* Mo3As2P in R32: DFT-r2SCAN near-Fermi-level density of states (DOS, window half-width ≈ 0.4 eV) 0.430 states/eV per atom, mixing energy relative to MoP and MoAs in the P-6m2 structure 17.25 meV atom⁻¹